Calculated properties

According to dielectric-dependent PBE0, the Ge/amorphous MgZrO3 interface (remark: a learned potential made the glass; this method failed its lab check) has a calculated insulator gap of 5.963 eV.
At the r2SCAN+rVV10 with HSE06 band edges level, the orthorhombic ZrO2(110)/cubic BaSnO3(110) interface shows a valence offset (film less substrate) of -0.10 eV and a conduction offset (film less substrate) of 2.82 eV.
According to r2SCAN+rVV10, tetragonal BaWO4(001) on top of tetragonal InGaAs2(001) [zincblende (100)] has a work of separation of 0.72 J/m², a shortest distance across of 2.11 Å and an interface dipole of -1.22 eV.
At the r²SCAN level, LaCu2 on top of ZnSe(110) shows an interface energy of -1.35 J/m².
According to r²SCAN, Er3Si5 on top of InAs(001) has an interface energy of 0.16 J/m².
According to r²SCAN, H interstitial at the NiSi(100)/Si(111) interface (1.3×10¹⁴ per cm²) (remark: an idealized interface; this method failed its lab check) has a shift of the electron barrier (doped less clean) of 0.00 eV.
According to r2SCAN+rVV10, rhombohedral InSe(0001) on top of cubic RuSi(100) has a work of separation of 0.78 J/m², a shortest distance across of 2.47 Å and an interface dipole of -0.14 eV.
According to r²SCAN, IrSi on Si(111), with segregated Mg has an interface energy of 0.56 J/m².
At the r2SCAN+rVV10 level, cubic LuMg(110) on top of orthorhombic Ca3SiO(001) (remark: this method failed a lab check: work of separation) shows a work of separation of 0.91 J/m².
According to r2SCAN+rVV10, tetragonal CdZnTe2(100) [zincblende (110)] on top of rhombohedral Sb2Te3(0001) has a work of separation of 0.20 J/m², a shortest distance across of 3.26 Å and an interface dipole of 0.16 eV.
At the r²SCAN level, V on top of Cd2SeTe(001) shows an interface energy of 0.17 J/m².
According to r2SCAN+rVV10 with HSE06 band edges, the cubic GaSb(100)/cubic CdSe(100) interface, lattice match 3 (remark: this method missed its lab check) has a conduction offset (film less substrate) of 0.36 eV.
At the r²SCAN level, a substitutional B impurity (Ge or Si site) at the Ge-on-Si(110) interface (1.59×10¹⁴ per cm²) shows an energy relative to the main interface site (in place of Si, in the interior of Si) of 0.40 eV, an energy relative to the main interface site (in place of Si, in the fifth atomic layer of Si) of 0.37 eV, an energy relative to the main interface site (in place of Si, in the third atomic layer of Si) of 0.28 eV, an energy relative to the main interface site (in place of Si, in the second atomic layer of Si) of 0.17 eV, an energy relative to the main interface site (in place of Si, in the first atomic layer of Si) of 0.08 eV and an energy relative to the main interface site (in place of Ge, in the first atomic layer of Ge) of 0.06 eV.
At the r²SCAN level, RhGe on Si(001) shows an interface energy of 0.30 J/m².
At the r2SCAN+rVV10 level, tetragonal CuInSe2(101) on top of tetragonal ZnSnAs2(101), lattice match 2 shows a work of separation of 0.73 J/m², a shortest distance across of 2.47 Å and an interface dipole of 0.20 eV.
According to r²SCAN, Y5Si3 on top of CdS(10-10) has an interface energy of -2.21 J/m².